First-principles data

At the PET-OMat-S (machine-learned potential) level, Na_Ca (site 2 of 3) in ordered Sr₀.₃₇₅Ca₀.₆₂₅ (Cmmm, no. 65) (sublattice concentration 1/20) shows a substitution energy of 0.1 eV. At the SCAN+rVV10 level, Te4 Zr5 (I4/m, no. 87) shows a calculated band gap of 0.0 eV. According to GGA-PBEsol, Se substituting for S (site 2 of 3) in a sheet of W2S3Te (8.33% Se) has a calculated widest gap near the Fermi level of 1.621 eV and a calculated gap between filled and empty levels of 1.621 eV. According to SOGGA11, ordered Cd₀.₅Zn₀.₅S₀.₇₅Se₀.₂₅ (Cm, no. 8) has a mean electron mass of 0.19 m_e. According to optB86b-vdW, Fe substituting for Ni in WCo2Ni (P4/mmm) (1 in 8) (remark: doubtful: the average over energy may be far from the value at the Fermi level itself, and can even change the other way) has a density of states within about 0.4 eV of the Fermi level of 0.791 states/eV per atom. At the SOGGA level, Bi substituting for Au (6-fold site) in Ni3Au3Te8 (R-3m) (1 in 6) shows a substitution energy of 0.5 eV. At the GGA-PBEsol level, Bi1 S1 Te1(010) (C2/m, no. 12) (6.4-Å-thick slab) shows a calculated band gap of 0.0 eV. According to GGA-PBEsol, a neutral Cr vacancy in Mn2Cr3GaS8 (R-3m) (28-atom cell, from the pure elements) has a defect formation energy of 3.4 eV. According to PBEsol+D3(BJ), In1 La1 O1 Se2(100) (P4/nmm, no. 129) (8.2-Å-thick slab) has an electron affinity of 3.2 eV. At the PET-MAD-S 1.6 (machine-learned potential) level, Cd2 Ge1 Te4 (I4̄2m, no. 121) shows a volume of 35 Å³/atom. According to HSE, Na2AgBi3ZrS8 (C2/m) has a mean electron mass of 0.25 m_e. According to r²SCAN, Nb substituting for Ta in LiBa3Ta2O9 (P-3m1) (1 in 6) has a density of states within about 0.4 eV of the Fermi level of 0.638 states/eV per atom.